DFT results

- amorphous SiO₂ film surface with an areal OH density of 4.1/nm², tris(cyclopentadienyl)lanthanum adsorbed on a full inhibitor layer of (dimethylamino)trimethylsilane (bound by SiMe3(NMe2) + H* → SiC3H9* + C2H7N; 2.8 per nm²), less one molecule per cell,, surface cell area 1.45 nm²: transition-state theory on r2SCAN+rVV10 (remark: not checked against measurements; one patch of a glass that a learned potential made; the slab has a lower form; with estimated vibrations) Arrhenius activation energy of molecular desorption (250 °C) 0.90 eV, log10 of the prefactor of molecular desorption in s⁻¹ (250 °C) 17.6, log10 of the rate constant of molecular desorption in s⁻¹ (150 °C) 6.8, log10 of the rate constant of molecular desorption in s⁻¹ (250 °C) 8.9, log10 of the rate constant of molecular desorption in s⁻¹ (350 °C) 10.2
- clean Cu(111), Co(CO)3(NO) adsorbed on a full inhibitor layer of butanethiol (bound by BuSH → C4H9S* + ½ H2; 6.1 per nm²), less one molecule per cell,, surface cell area 1.48 nm²: optB88-vdW//r2SCAN+rVV10 (remark: not checked against measurements) molecular adsorption energy (negative if bound) -0.64 eV
- amorphous HfO2 with 6.7 OH per nm², reaction [C7H5O2]* + HfCl4 → Cl* + [C7H5O2]HfCl3* at a full inhibitor layer of benzoic acid (bound by PhCOOH + OH* → C7H5O2* + H2O; 5.0 per nm²), less one molecule per cell,, 1.19 nm² cell, gas at 10 Pa: transition-state theory on rev-vdW-DF2//r2SCAN+rVV10 (remark: not checked against measurements; an unconfirmed saddle; one patch of a glass that a learned potential made; with estimated vibrations) log10 of the rate constant of the reaction from the adsorbed state in s⁻¹ (250 °C) 6.2
- amorphous Al₂O₃ film surface with an areal OH density of 7.2/nm², reaction C8H11O2Si* + H2 → C8H12O2Si + H* at a full inhibitor layer of trimethoxy(phenyl)silane (bound by SiPh(OMe)3 + H* → SiC8H11O2* + CH4O; 1.8 per nm²), lateral cell area 1.11 nm², under 10 Pa of gas: transition-state theory on optB88-vdW//r2SCAN+rVV10 (remark: r2SCAN+rVV10 missed its lab check on layers' densities and losses; a higher saddle may lie on the way; one patch of a glass that a learned potential made; the slab has a lower form) log10 of the net rate per site in s⁻¹, ignoring competing reactions (150 °C) -22.2, log10 of the net rate per site in s⁻¹, ignoring competing reactions (250 °C) -17.5, log10 of the net rate per site in s⁻¹, ignoring competing reactions (350 °C) -14.4, log10 of the net rate per site in s⁻¹, ignoring competing reactions (450 °C) -12.2
- W(110) + (2×1)-O(3-fold hollow) at θ = 1/2, reaction Hf(NMe2)4 → Hf(NMe2)3* + NMe2* (Hf(NMe2)4 = tetrakis(dimethylamido)hafnium) at a full inhibitor layer of butanethiol (bound by BuSH → C4H9S* + ½ H2; 5.3 per nm²), lateral cell area 1.70 nm², under 10 Pa of gas: transition-state theory on rev-vdW-DF2//r2SCAN+rVV10 (remark: not checked against measurements; from a constrained structure, not a true saddle; the final products' energy is unknown; with estimated vibrations) log10 of the net rate per site in s⁻¹, ignoring competing reactions (150 °C) -80.9, log10 of the net rate per site in s⁻¹, ignoring competing reactions (250 °C) -66.8, log10 of the net rate per site in s⁻¹, ignoring competing reactions (350 °C) -57.2
- clean Ru(0001), reaction [C4H6O]H* + RuO4 → [C4H6O]ORuO2(OH)* at a full inhibitor layer of butanal (bound by butanal → C4H7O* + ½ H2; 3.8 per nm²), lateral cell area 1.57 nm², under 10 Pa of gas: transition-state theory on r2SCAN+rVV10 (remark: not checked against measurements; its electronic state is in doubt; the adsorbed precursor is ionized, so this holds only at about one per cell; with estimated vibrations) log10 of the prefactor of the reaction from the adsorbed state in s⁻¹ (250 °C) 10.9
- bare TiN(100), reaction [C4H9S]* + ZnEt2 → Et* + [C4H9S]ZnEt (ZnEt2 = diethylzinc) at a full inhibitor layer of butanethiol (bound by BuSH → C4H9S* + ½ H2; 5.6 per nm²), less one molecule per cell,, 1.78 nm² cell, gas at 10 Pa: transition-state theory on r2SCAN+rVV10 (remark: not checked against measurements; the reference layer relaxed to a lower form; with estimated vibrations) log10 of the rate constant of desorption of the gaseous product in s⁻¹ (250 °C) 8.9, log10 of the reaction probability per collision (250 °C) -9.3
- Mo(110) + (2×1)-O(3-fold hollow) at θ = 1/2, reaction [C6H5N]H* + Hf(NMe2)4 → [C6H5N]Hf(NMe2)3* + HNMe2 (Hf(NMe2)4 = tetrakis(dimethylamido)hafnium) at a full inhibitor layer of aniline (bound by aniline → C6H6N* + ½ H2; 3.9 per nm²), less one molecule per cell,, surface cell area 1.82 nm²: optB88-vdW//r2SCAN+rVV10 (remark: not checked against measurements; from a constrained structure, not a true saddle) transition-state energy (relative to the separated reactants) 0.63 eV, activation barrier (from the adsorbed state) 1.75 eV